SrCuCrF₇ in C2/c by r2SCAN (remark: the magnetic order is undecided) => max. atomic moment 2.36 μ_B, magnetization 0.00 T, energy advantage of parallel spin alignment over the best alternative arrangement -11.9 meV per magnetic atom
MnThSe₃ in Cmcm by r2SCAN => max. atomic moment 4.32 μ_B, magnetization 0.00 T, energy advantage of parallel spin alignment over the best alternative arrangement -28 meV per magnetic atom
NiAsO₄ in P3₁21 by r2SCAN+U (remark: the magnetic order is undecided) => max. atomic moment 1.99 μ_B, magnetization 0.43 T, energy advantage of parallel spin alignment over the best alternative arrangement 0.0 meV per magnetic atom
Gd2Pd4PtHg in Pmmm by r2SCAN => max. atomic moment 7.01 μ_B, magnetization 0.00 T, spin polarization ratio at the Fermi energy (absolute value) 0.0 %, energy advantage of parallel spin alignment over the best alternative arrangement -5 meV per magnetic atom
Li₄GdAs₂ in R-3m by r2SCAN+rVV10 => max. atomic moment 7.20 μ_B, magnetization 0.75 T, spin polarization ratio at the Fermi energy (absolute value) 13 %, energy advantage of parallel spin alignment over the best alternative arrangement 32 meV per magnetic atom
Mn7Fe2Sb8 in P3m1 by r2SCAN => max. atomic moment 3.92 μ_B, magnetization 1.05 T, spin polarization ratio at the Fermi energy (absolute value) 18 %, energy advantage of parallel spin alignment over the best alternative arrangement 14 meV per magnetic atom
Ti₂RhH₂ in I4/mmm by r2SCAN+D3 => max. atomic moment 0.15 μ_B, magnetization 0.14 T, spin polarization ratio at the Fermi energy (absolute value) 22 %, energy advantage of parallel spin alignment over the best alternative arrangement 2.6 meV per magnetic atom
ScMgCo₃Ni in R3m by r2SCAN => max. atomic moment 1.65 μ_B, magnetization 0.59 T, spin polarization ratio at the Fermi energy (absolute value) 60 %, energy advantage of parallel spin alignment over the best alternative arrangement 18.7 meV per magnetic atom
FeSc2O5H in P-3m1 by r2SCAN+rVV10 => max. atomic moment 3.62 μ_B, magnetization 0.00 T, energy advantage of parallel spin alignment over the best alternative arrangement -347 meV per magnetic atom
GdIr₂B₂ in Fddd by r2SCAN => max. atomic moment 7.10 μ_B, magnetization 1.16 T, spin polarization ratio at the Fermi energy (absolute value) 23 %, energy advantage of parallel spin alignment over the best alternative arrangement 6 meV per magnetic atom
K₃Ni₂O₄ in Cmcm by r2SCAN+rVV10 (remark: the magnetic order is undecided) => max. atomic moment 0.35 μ_B, magnetization 0.08 T, spin polarization ratio at the Fermi energy (absolute value) 100 %, energy advantage of parallel spin alignment over the best alternative arrangement 0.0 meV per magnetic atom
Ba₃CdGa₂Si₃ in P-62m by r2SCAN => max. atomic moment 0.04 μ_B, magnetization 0.02 T, spin polarization ratio at the Fermi energy (absolute value) 15 %, energy advantage of parallel spin alignment over the best alternative arrangement 11.3 meV per magnetic atom
Ag₃CoCl₈ in P-3 by r2SCAN+U => max. atomic moment 2.70 μ_B, magnetization 0.00 T, energy advantage of parallel spin alignment over the best alternative arrangement -6 meV per magnetic atom
CeFe₂CP in Cmcm by r2SCAN => max. atomic moment 2.21 μ_B, magnetization 0.00 T, spin polarization ratio at the Fermi energy (absolute value) 0.0 %, energy advantage of parallel spin alignment over the best alternative arrangement -109 meV per magnetic atom
NiTcO₃ in P-1 by r2SCAN+U => max. atomic moment 1.65 μ_B, magnetization 0.00 T, energy advantage of parallel spin alignment over the best alternative arrangement -95.7 meV per magnetic atom
Sc₃Ru₂Si₃ in P6₃/mcm by r2SCAN (remark: the magnetic order is undecided) => max. atomic moment 0.68 μ_B, magnetization 0.00 T, spin polarization ratio at the Fermi energy (absolute value) 0.0 %, energy advantage of parallel spin alignment over the best alternative arrangement -2 meV per magnetic atom